At the r2SCAN level, Ti6CN2O3 (C2/m, monoclinic) shows a closest atom–atom distance of 2.059 Å.
At the r2SCAN level, Co2SnGe (cobalt tin germanide) (P21/c, monoclinic) shows a closest atom–atom distance of 2.321 Å.
At the PBEsol level, the Fe-Co-Pd-Ni compound Fe2CoPdNi2 (C2/m, monoclinic) shows a closest atom–atom distance of 2.471 Å.
According to HSE06, strontium monofluorophosphate (P21/c, monoclinic) has a closest atom–atom distance of 1.503 Å.